First-principles data

| crystal | system | functional | remark | result |
|---|---|---|---|---|
| decomposition of HCOOH* into COOH* and H* over Ir(111) with MeCp preadsorbed at 1.9 × 10¹⁴ cm⁻² | periodic surface cell of 1.61 square nanometres | harmonic transition-state theory on optB88-vdW//rev-vdW-DF2 | the same calculation in rev-vdW-DF2 missed its lab check on clean surfaces' barriers; any barrier to entering the layer is left out | log10 of the unblocked reaction probability per gas-surface encounter at 300 °C (no blocking by the layer) -2.5 |
| Rh(acac)3* → Rh(acac)2* + acac* on Al-precovered Rh(111) (11.4 Al/nm²) | 1.57 nm² cell, acac: acetylacetonate | harmonic transition-state theory on optB88-vdW//rev-vdW-DF2 | the same calculation in rev-vdW-DF2 missed its lab check on clean surfaces' barriers; the layer has a lower arrangement that the search missed; the barrier may be far too high, as the path may not begin at the reactant's lowest pose; the search may have missed a lower arrangement of the layer; the path may rise further; only an estimate, as no saddle converged; may be too fast, as any rise to the separated fragments isn't counted; further bonds break past the saddle | log10 of the reactive sticking coefficient at 300 °C -1.2 |
| reaction Co(acac)3* → Co(acac)2* + acac* on Si-terminated CoSi2(111) precovered with 6.1 H per nm² | 1.49 nm² cell, acac: acetylacetonate | harmonic transition-state theory on RPBE//rev-vdW-DF2 | DFT didn't follow the whole path; may be too fast, as any rise to the separated fragments isn't counted | log10 of the unblocked reaction probability per gas-surface encounter at 300 °C (no blocking by the layer) -25.9 |
| the reaction MoO2I2* → MoO2I* + I* on Mo(110) precovered with 10.7 CO per nm² | 1.12 nm² cell | harmonic transition-state theory on optB88-vdW//rev-vdW-DF2 | the same calculation in rev-vdW-DF2 missed its lab check on clean surfaces' barriers; the barrier may be too high, as the path starts above the reactants' lowest state; the saddle has no imaginary mode on a rigid slab; the layer rearranges into a higher form than its reference, and a lower one may exist; may be too fast, as any rise to the separated fragments isn't counted | log10 of the unblocked reaction probability per gas-surface encounter at 300 °C (no blocking by the layer) -6.5 |
| the reaction SiH3CH3* → SiH2CH3* + H* on Si-terminated tetragonal WSi2(112) precovered with 6.4 Br per nm² | 1.24 nm² cell | harmonic transition-state theory on r2SCAN+rVV10//rev-vdW-DF2 | the same calculation in rev-vdW-DF2 missed its lab check on clean surfaces' barriers; the layer has a lower arrangement that the search missed; the surface itself rearranges | log10 of the unblocked reaction probability per gas-surface encounter at 300 °C (no blocking by the layer) -8.8 |
| dissociation of adsorbed HCHO into adsorbed HCO and H on F-precovered Ru(0001) (11.8 F atoms per nm²) | periodic surface cell of 1.02 square nanometres | harmonic transition-state theory on r2SCAN+rVV10//rev-vdW-DF2 | the same calculation in rev-vdW-DF2 missed its lab check on clean surfaces' barriers; the barrier may be far too high, as the path may not begin at the reactant's lowest pose; any barrier to entering the layer is left out | log10 of the unblocked reaction probability per gas-surface encounter at 300 °C (no blocking by the layer) -1.7 |
| reaction Cu(iPr-amd)* → Cu(CH3CH(CH2)NC(CH3)NCH(CH3)CH3)* + H* on Al-terminated θ-CuAl2(001) precovered with 5.5 C2H5 per nm² | 1.83 nm² cell, iPr-amd: N,N'-diisopropylacetamidinate | harmonic transition-state theory on rev-vdW-DF2 | this method missed its lab check on clean surfaces' barriers; the surface itself rearranges; the layer rearranges into a higher form than its reference, and a lower one may exist; may be too fast, as any rise to the separated fragments isn't counted | log10 of the unblocked reaction probability per gas-surface encounter at 300 °C (no blocking by the layer) -6.3 |
| chlorine loss from adsorbed Ti(CH₃)Cl₃ (Ti(CH₃)Cl₃* → Ti(CH₃)Cl₂* + Cl*) on the Si-terminated C54-TiSi₂(111) slab carrying 8.8 preadsorbed CH₃/nm² | periodic surface cell of 1.36 square nanometres | harmonic transition-state theory on RPBE//rev-vdW-DF2 | the barrier may be too high, as the path starts above the reactants' lowest state; the surface itself rearranges; the layer rearranges into a higher form than its reference, and a lower one may exist; may include a further rebuilding of the surface; may be too fast, as any rise to the separated fragments isn't counted | log10 of the unblocked reaction probability per gas-surface encounter at 300 °C (no blocking by the layer) -36.9 |
| dissociation of adsorbed AlI₃ into adsorbed AlI₂ and I on the Cl-covered, Al-terminated Al₃Ta(110) surface (8.6 Cl nm⁻²) | periodic surface cell of 1.4 square nanometres | harmonic transition-state theory on RPBE//rev-vdW-DF2 | the layer has a lower arrangement that the search missed; the surface itself rearranges; counts from the reactant's rearranged layer; may include a further rebuilding of the surface; may be too fast, as any rise to the separated fragments isn't counted | log10 of the unblocked reaction probability per gas-surface encounter at 300 °C (no blocking by the layer) -19.0 |
| reaction Al(N(CH3)2)3* → Al(N(CH3)2)2* + N(CH3)2* on Al/Ni-terminated NiAl(110) precovered with 3.0 (EtCp) per nm² | periodic surface cell of 1.64 square nanometres | harmonic transition-state theory on rev-vdW-DF2 | this method missed its lab check on clean surfaces' barriers; the layer rearranges into a higher form than its reference, and a lower one may exist; may be too fast, as any rise to the separated fragments isn't counted | log10 of the unblocked reaction probability per gas-surface encounter at 300 °C (no blocking by the layer) -19.2 |
| loss of CO from adsorbed Ni(CO)₄, giving Ni(CO)₃* and CO*, on Si-terminated NiSi₂(111) already carrying 5.2 CH₃ per nm² | periodic surface cell of 1.15 square nanometres | harmonic transition-state theory on rev-vdW-DF2 | this method missed its lab check on clean surfaces' barriers; any barrier to entering the layer is left out; may be too fast, as any rise to the separated fragments isn't counted | log10 of the unblocked reaction probability per gas-surface encounter at 300 °C (no blocking by the layer) -7.0 |
| decomposition of AlI₃* to AlI₂* + I* over Al/Co-terminated CoAl(110) in the presence of preadsorbed atomic chlorine (6.6 atoms/nm²) | periodic surface cell of 0.91 square nanometres | harmonic transition-state theory on RPBE//rev-vdW-DF2 | the saddle has no imaginary mode on a rigid slab; the layer rearranges into a higher form than its reference, and a lower one may exist; any barrier to entering the layer is left out; may be too fast, as any rise to the separated fragments isn't counted | log10 of the unblocked reaction probability per gas-surface encounter at 300 °C (no blocking by the layer) -16.0 |
| SiH₃N(CH₃)₂* → SiH₂N(CH₃)₂* + H* on F-precovered, Si-terminated tetragonal MoSi₂(112) (14.5 F/nm²) | periodic surface cell of 1.24 square nanometres | harmonic transition-state theory on r2SCAN+rVV10//rev-vdW-DF2 | the same calculation in rev-vdW-DF2 missed its lab check on clean surfaces' barriers; the layer has a lower arrangement that the search missed; the barrier may be too high, as the path starts above the reactants' lowest state; the surface itself rearranges; the layer rearranges into a higher form than its reference, and a lower one may exist; may include a further rebuilding of the surface; may be too fast, as any rise to the separated fragments isn't counted | log10 of the unblocked reaction probability per gas-surface encounter at 300 °C (no blocking by the layer) -7.8 |
| SiHCl₃* → SiCl₃* + H* elementary reaction on Si-terminated MnP-type RhSi ((011) facet, axes b < a < c) with an Cl precoverage of 7.6 per nm² | periodic surface cell of 1.58 square nanometres | harmonic transition-state theory on RPBE//rev-vdW-DF2 | the layer rearranges into a higher form than its reference, and a lower one may exist; may be too fast, as any rise to the separated fragments isn't counted | log10 of the unblocked reaction probability per gas-surface encounter at 300 °C (no blocking by the layer) -29.4 |